First-principles data

Crystal  Space group  System  Method  Remark  Result
ordered Ga0.75Al0.25Se  P3m1, trigonal  I-on-Se substitution (I_{Se}) (site 5 of 8), 1 in 24  DFT (r2SCAN)  doubtful: it includes the strain energy of another functional's geometry  ΔE_sub 2.0 eV
intermetallic WMo2Cr  F-43m, cubic  Sb-on-Cr substitution (Sb_{Cr}), 1 in 8  PBEsol+DMFT  -  largest paramagnetic-state d-shell local moment at long times 0.209 μ_B; largest instantaneous d-shell moment m_inst 1.951 μ_B